First-principles data

crystal & space group & functional & D(E) averaged from about 0.2 eV below to about 0.2 eV above E$_{F}$ [states/eV per atom] & G$_{Hill}$ [GPa] & Hill Young's modulus E$_{H}$ [GPa] & elastic stiffness constant C$_{11}$ [GPa] & elastic stiffness constant C$_{12}$ [GPa] & elastic stiffness constant C$_{13}$ [GPa] \\
\hline
WTaTe$_{4}$ & #187 & rev-vdW-DF2 & 0.545 & 27.65 & 67.07 & 116.2 & 33.23 & 12.86 \\